{"compound": "MnFe2Co8Ni", "space_group": "Cmm2, orthorhombic", "system": "(010)-oriented surface, d_slab = 15.7 Å", "method": "PBEsol+DMFT", "long-time d-shell moment in the paramagnet (maximum over sites) [μB]": 2.601, "largest instantaneous d-electron local moment [μB]": 2.979}
{"compound": "CoNiCu2", "space_group": "P2/m, monoclinic", "system": "zinc at the copper position (Zn_Cu) (next to 2 Co, 6 Cu and 4 Ni), 12.5% Zn doping", "method": "PBEsol+DMFT", "long-time d-shell moment in the paramagnet (maximum over sites) [μB]": 1.125, "largest instantaneous d-electron local moment [μB]": 1.663}
{"compound": "Ti2In", "space_group": "I4/mmm, tetragonal", "method": "PBEsol+DMFT", "long-time d-shell moment in the paramagnet (maximum over sites) [μB]": 0.174, "largest instantaneous d-electron local moment [μB]": 1.676, "quasiparticle mass enhancement": 1.244}
{"compound": "linzhiite (FeSi2)", "system": "sodium at the iron position (Na_Fe), 5.56% Na doping", "method": "PBEsol+DMFT", "long-time d-shell moment in the paramagnet (maximum over sites) [μB]": 0.239, "largest instantaneous d-electron local moment [μB]": 1.605}
{"compound": "Mg2MnI6", "space_group": "P-31m, trigonal", "method": "PBEsol+DMFT", "long-time d-shell moment in the paramagnet (maximum over sites) [μB]": 4.869, "largest instantaneous d-electron local moment [μB]": 4.882}
{"compound": "Ca2Rh3Pt", "space_group": "R-3m", "method": "PBEsol+DMFT", "long-time d-shell moment in the paramagnet (maximum over sites) [μB]": 0.117, "largest instantaneous d-electron local moment [μB]": 1.169}
{"compound": "Tl4Cr2F2ICl5", "space_group": "C2/m, monoclinic", "method": "PBEsol+DMFT", "long-time d-shell moment in the paramagnet (maximum over sites) [μB]": 3.904, "largest instantaneous d-electron local moment [μB]": 3.944}
{"compound": "Hf4FeP", "space_group": "P4/mcc", "method": "PBEsol+DMFT", "long-time d-shell moment in the paramagnet (maximum over sites) [μB]": 0.238, "largest instantaneous d-electron local moment [μB]": 1.724}
{"compound": "MnAu14Ge", "space_group": "Amm2, orthorhombic", "system": "neutral gold-site vacancy (V_Au) (site 6 of 7), periodic cell with 32 atoms", "method": "PBEsol+DMFT", "long-time d-shell moment in the paramagnet (maximum over sites) [μB]": 3.953, "largest instantaneous d-electron local moment [μB]": 4.036}
{"compound": "Co8Cu", "space_group": "I4/mmm", "method": "PBEsol+DMFT", "long-time d-shell moment in the paramagnet (maximum over sites) [μB]": 0.918, "largest instantaneous d-electron local moment [μB]": 1.660}
{"compound": "Mn2FeNi", "space_group": "I-4m2, tetragonal", "method": "PBEsol+DMFT", "long-time d-shell moment in the paramagnet (maximum over sites) [μB]": 1.595, "largest instantaneous d-electron local moment [μB]": 2.541, "quasiparticle mass enhancement": 2.767}
{"compound": "CrAu8Ag2", "space_group": "P-1", "system": "(001) surface, 7.6 Å film", "method": "PBEsol+DMFT", "remark": "not the ground state", "long-time d-shell moment in the paramagnet (maximum over sites) [μB]": 4.523, "largest instantaneous d-electron local moment [μB]": 4.578}
{"compound": "Ti2ZnO", "space_group": "Cmcm", "system": "(001) surface, 6.2 Å film", "method": "PBEsol+DMFT", "long-time d-shell moment in the paramagnet (maximum over sites) [μB]": 0.355, "largest instantaneous d-electron local moment [μB]": 1.716, "quasiparticle mass enhancement": 1.333}
{"compound": "RuCo3", "space_group": "P-6m2", "method": "PBEsol+DMFT", "long-time d-shell moment in the paramagnet (maximum over sites) [μB]": 0.739, "largest instantaneous d-electron local moment [μB]": 1.620, "quasiparticle mass enhancement": 1.926}
{"compound": "Pt5NiCu6", "space_group": "Immm", "method": "PBEsol+DMFT", "long-time d-shell moment in the paramagnet (maximum over sites) [μB]": 0.608, "largest instantaneous d-electron local moment [μB]": 1.032, "quasiparticle mass enhancement": 1.281}
{"compound": "Fe2AgS3", "space_group": "Cmce, orthorhombic", "system": "zinc at the silver position (Zn_Ag), 1 of 4 replaced", "method": "PBEsol+DMFT", "long-time d-shell moment in the paramagnet (maximum over sites) [μB]": 1.153, "largest instantaneous d-electron local moment [μB]": 2.116}
{"compound": "NiC4N2H8O4", "space_group": "C2/m, monoclinic", "system": "fluorine at the oxygen position (F_O), 1 of 8 replaced", "method": "PBEsol+DMFT", "long-time d-shell moment in the paramagnet (maximum over sites) [μB]": 1.863, "largest instantaneous d-electron local moment [μB]": 1.901}
{"compound": "La2FeZnO6", "space_group": "R-3, rhombohedral", "method": "PBEsol+DMFT", "long-time d-shell moment in the paramagnet (maximum over sites) [μB]": 3.909, "largest instantaneous d-electron local moment [μB]": 4.045}
{"compound": "Ti3Ni", "space_group": "P4/mmm, tetragonal", "method": "PBEsol+DMFT", "long-time d-shell moment in the paramagnet (maximum over sites) [μB]": 0.180, "largest instantaneous d-electron local moment [μB]": 1.672, "quasiparticle mass enhancement": 1.240}
{"compound": "MnIrPtGa", "space_group": "I-4m2", "method": "PBEsol+DMFT", "long-time d-shell moment in the paramagnet (maximum over sites) [μB]": 3.734, "largest instantaneous d-electron local moment [μB]": 3.872}
{"compound": "FeNi6", "space_group": "R-3, rhombohedral", "method": "PBEsol+DMFT", "long-time d-shell moment in the paramagnet (maximum over sites) [μB]": 2.541, "largest instantaneous d-electron local moment [μB]": 2.765}
{"compound": "RbFe2Te3", "space_group": "C222_1, orthorhombic", "system": "rhodium at the iron position (Rh_Fe), 1 of 8 replaced", "method": "PBEsol+DMFT", "long-time d-shell moment in the paramagnet (maximum over sites) [μB]": 2.592, "largest instantaneous d-electron local moment [μB]": 2.807}
{"compound": "Heusler MnPd2Sn", "system": "(110)-oriented surface, d_slab = 6.7 Å", "method": "PBEsol+DMFT", "long-time d-shell moment in the paramagnet (maximum over sites) [μB]": 4.081, "largest instantaneous d-electron local moment [μB]": 4.152}
{"compound": "V2MoFe", "space_group": "P4/mmm", "method": "PBEsol+DMFT", "long-time d-shell moment in the paramagnet (maximum over sites) [μB]": 0.403, "largest instantaneous d-electron local moment [μB]": 1.839}
{"compound": "V4Cr5", "space_group": "I4/mmm, tetragonal", "method": "PBEsol+DMFT", "long-time d-shell moment in the paramagnet (maximum over sites) [μB]": 0.160, "largest instantaneous d-electron local moment [μB]": 1.981, "quasiparticle mass enhancement": 1.234}
{"compound": "VW3", "space_group": "Fm-3m, cubic", "system": "(110)-oriented surface, d_slab = 4.4 Å", "method": "PBEsol+DMFT", "long-time d-shell moment in the paramagnet (maximum over sites) [μB]": 0.274, "largest instantaneous d-electron local moment [μB]": 1.862, "quasiparticle mass enhancement": 1.096}
{"compound": "Mn6FePt", "space_group": "P4/mmm, tetragonal", "system": "osmium at the iron position (Os_Fe), 1 of 4 replaced", "method": "PBEsol+DMFT", "long-time d-shell moment in the paramagnet (maximum over sites) [μB]": 1.981, "largest instantaneous d-electron local moment [μB]": 2.734}
{"compound": "CrCo5", "system": "(100) surface slab, thickness ≈ 7 Å, indexed as {110} in the underlying cubic cell, Fe substituted for the outermost Co", "method": "PBEsol+DMFT", "long-time d-shell moment in the paramagnet (maximum over sites) [μB]": 2.009, "largest instantaneous d-electron local moment [μB]": 2.494, "quasiparticle mass enhancement": 2.954}
{"compound": "CoPd2", "space_group": "Immm", "system": "(001) surface, 16.2 Å film", "method": "PBEsol+DMFT", "long-time d-shell moment in the paramagnet (maximum over sites) [μB]": 1.906, "largest instantaneous d-electron local moment [μB]": 2.014}
{"compound": "MoFe4Pt", "space_group": "F-43m, cubic", "system": "neutral molybdenum-site vacancy (V_Mo), periodic cell with 24 atoms", "method": "PBEsol+DMFT", "long-time d-shell moment in the paramagnet (maximum over sites) [μB]": 1.718, "largest instantaneous d-electron local moment [μB]": 2.337}
{"compound": "Ta2VFe", "space_group": "P4/mmm, tetragonal", "method": "PBEsol+DMFT", "long-time d-shell moment in the paramagnet (maximum over sites) [μB]": 0.355, "largest instantaneous d-electron local moment [μB]": 1.848}
{"compound": "TiW3O8", "space_group": "P2", "method": "PBEsol+DMFT", "long-time d-shell moment in the paramagnet (maximum over sites) [μB]": 0.105, "largest instantaneous d-electron local moment [μB]": 1.216, "quasiparticle mass enhancement": 1.037}